{"compound": "TiN(100) (clean surface)", "system": "O atom (bonded to C, and to Ti of the surface; O-C 1.17 Å, O-surface Ti 2.50 Å) of intact adsorbed tricarbonyl(2,3-dimethylbutadiene)ruthenium, coverage 0.86 per nm²", "method": "RPBE ΔSCF on r2SCAN+rVV10 geometries", "remark": "not checked against measurements", "O 1s XPS chemical shift with respect to O bound to C in gas-phase Ru(DMBD)(CO)3, aligned to the vacuum level by adding the adsorbate-free surface's work function [eV]": -3.08}
{"compound": "Cu3Sn", "space_group": "P63/mmc", "method": "TASK", "remark": "not checked against measurements", "total Fermi surface area, summed over both spins [Å⁻²]": 30.9, "average carrier speed at the Fermi level [×10⁵ m/s]": 11.5, "electronic density of states at the Fermi energy, N(EF) [states/(eV atom)]": 0.237}
{"compound": "reaction Mo(N(CH3)2)N* → Mo(N(CH3)2)* + N* on Mo/N-terminated β-Mo2N(001)", "method": "r2SCAN+rVV10//rev-vdW-DF2", "remark": "this method puts whole depositions too far uphill", "reaction energy with each species adsorbed separately [eV]": 0.63}
{"compound": "cubic Pb", "space_group": "Fm-3m", "system": "γ-line for a rigid shift of 1/6[11-2] on the (111) plane", "method": "r²SCAN", "remark": "not checked against measurements", "unstable stacking energy, atoms relaxed only perpendicular to the fault plane [mJ/m²]": 48.0, "fractional slip displacement at the energy maximum, relaxed only along the plane normal": 0.74, "ideal shear strength (atoms relaxed only normal to the slip plane) [GPa]": 0.60, "generalised stacking fault energy at complete slip, with relaxation restricted to the normal direction [mJ/m²]": 44.2}